Calculated properties

- Co (Fm-3m), interstitial C, ferromagnetic, under 1 bar each of CH4 and H2, if no compound forms: r²SCAN on rescaled RPBE geometries (remark: the same calculation in RPBE missed its lab check on heats of solution; this functional tends to overestimate metals' moments) log10 of the solubility in C atoms per host atom (100 °C) -28.9, log10 of the solubility in C atoms per host atom (400 °C) -13.7, log10 of the solubility in C atoms per host atom (800 °C) -6.4